First-principles data

PBE+D3(BJ) run on W4As3Te2Cl3 in Pm finished: average nearest-neighbor distance at the 3-coordinate Cl site = 2.667 Å
LDA run on CuSbCl₄ in P2/m, #10 finished: average nearest-neighbor distance at the 3-coordinate Cl site = 2.546 Å